[PET-MAD-S 1.6 (machine-learned potential)] CdS (space group P4_2/mnm, tetragonal), (100)-oriented surface, 10.6 Å film: γ_surf = 0.31 J/m²
[r²SCAN] BaCa3Al8 (space group R3m, rhombohedral), neutral point defect V_Al (site 3 of 4), 48-atom cell: electronic density of states near the Fermi level (within about 0.4 eV) = 0.472 states/eV per atom
[r²SCAN] Ag2Ga2S3Te (space group C2), Br substituting for S (site 1 of 2), 1 in 12: ΔE_sub = 1.40 eV
[HSE06] Ge2Si3 (space group C2/c, monoclinic), (110)-oriented surface, 9.3 Å film, hydrogen-capped: theoretical band gap = 1.97 eV
[mBEEF] VCo3 (space group Pm-3m, cubic), point defect Nb_V, 1 in 8: electronic density of states near the Fermi level (within about 0.4 eV) = 0.683 states/eV per atom
[optB88-vdW] K2Li2RhO4 (space group C2/m, monoclinic) (remark: doubtful: it includes the strain energy of another functional's geometry): formation energy per atom = -1.68 eV atom⁻¹
[BEEF-vdW] ScHf4N5 (space group C2/m, monoclinic): electronic density of states near the Fermi level (within about 0.4 eV) = 0.270 states/eV per atom
[SevenNet-0 (machine-learned potential)] Ga2Al3P5 (space group I-4m2, tetragonal), point defect S_P (site 1 of 3), 1 in 25: ΔE_sub = -0.40 eV
[HISS] Cs2Fe4Sb3P (space group Amm2, orthorhombic) (remark: doubtful: it includes the strain energy of another functional's geometry): mixing energy relative to CsFe2P2 and CsFe2Sb2 in the I4/mmm structure = 2.815 meV atom⁻¹
[HSE06] AgCu4 (space group P4/mmm, tetragonal), (101)-oriented surface, 10.6 Å film (remark: doubtful: it includes the strain energy of another functional's geometry): γ_surf = 1.24 J/m²
[OFR2] Pd6Sn2Si (space group P-62m, hexagonal), (10-10)-oriented surface, 18.0 Å film: electronic density of states near the Fermi level (within about 0.2 eV) = 0.281 states/eV per atom
[HSE12] ZrVS2Se2 (space group P2/m, monoclinic), free-standing 2D crystal, 1 layer: theoretical band gap = 0.00 eV
[PBEsol] Mn4NiPd3 (space group I4/mmm, tetragonal) (remark: not the ground state): theoretical band gap = 0.00 eV
[HSE06] ScZrZn3 (space group Cmcm), (001) surface, 8.5 Å film (remark: doubtful: it includes the strain energy of another functional's geometry): γ_surf = 1.65 J/m²
[HSE06] Ag9BS6 (space group P1, triclinic), neutral point defect V_S (site 6 of 6), 32-atom cell, from the pure elements (remark: doubtful: it includes the strain energy of another functional's geometry): defect formation enthalpy ΔHf = 1.29 eV
[r²SCAN] triclinic CuWO4, (100)-oriented surface, 9.3 Å film (remark: not the ground state): net spin moment = 0.17 μB per atom
[HSE06] RuN2 (space group Pnnm, orthorhombic), (100)-oriented surface, 6.1 Å film: electronic density of states near the Fermi level (within about 0.2 eV) = 0.470 states/eV per atom
[HISS] KBiTe2 (space group R-3m, rhombohedral), (10-10)-oriented surface, 7.8 Å film: ionization potential (IP) = 4.44 eV
[r2SCAN-L] Be2Ge2PAs3 (space group C2, monoclinic) (remark: doubtful: it includes the strain energy of another functional's geometry): formation energy per atom = -0.25 eV atom⁻¹
[mBJ] coesite (SiO2) (space group C2/c), Zn substituting for Si (site 1 of 2), 1 in 8: M_tot per cell = 2 Bohr magnetons, maximum spin magnetic moment on a single atom = 0.714 Bohr magnetons
[HSE06] Cd4Hg2S5Te (space group C222, orthorhombic), neutral point defect S_Hg, 24-atom cell: theoretical largest gap near EF = 1.577 eV, theoretical energy gap between occupied and unoccupied states = 1.577 eV
[HSE06] Sc7Hf2 (space group P-31m, trigonal): compression modulus = 64 GPa
[PBEsol] RhSbSe4, point defect P_Se (next to 1 Rh and 2 Sb) in a sheet, 1 in 24: work function = 5.60 eV
[r²SCAN] SnGe2Si3N8 (space group R3m), Sb substituting for Ge (4-fold site), 1 in 4: cell length a = 5.771 Å, lattice parameter c = 14.45 Å, mean dopant-site bond length (CN = 4) = 2.087 Å, relative change in mean atomic volume = 3.584 %
[PET-OMat-S (machine-learned potential)] YNiCuZn (space group R3m): GH = 32.23 GPa, Young's modulus E in the Hill approximation = 85.25 GPa, C11 = 154.2 GPa, C12 = 74.18 GPa, C13 = 48.63 GPa, C33 = 97.83 GPa
[PBEsol] Mg3Ir2CuIn3 (space group P-62m): formation energy per atom = -0.19 eV atom⁻¹
[PBEsol] La5Ta2O12 (space group C2/m, monoclinic): formation energy per atom = -3.40 eV atom⁻¹
[PBEsol] Cu2InAlSe4 (space group I-42m, tetragonal), (100)-oriented surface, 14.2 Å film: ionization potential (IP) = 4.64 eV
[r²SCAN] Ti2Mo2Rh (space group I4/mmm, tetragonal): electronic density of states near the Fermi level (within about 0.2 eV) = 0.402 states/eV per atom
[HSE06] Ba3W2O9 (space group R-3c), As substituting for W, 1 in 4: theoretical largest gap near EF = 4.039 eV, theoretical energy gap between occupied and unoccupied states = 1.004 eV, M_tot per cell = 1 Bohr magnetons, maximum spin magnetic moment on a single atom = 0.262 Bohr magnetons
[r²SCAN] V5GaAl2, (100) film, about 9 Å thick ({110} on the underlying tetragonal axes), with Mg for the outermost Al: theoretical band gap = 0.00 eV
[HSE06] Rb5Au3O2 (space group Pbam, orthorhombic): theoretical band gap = 1.81 eV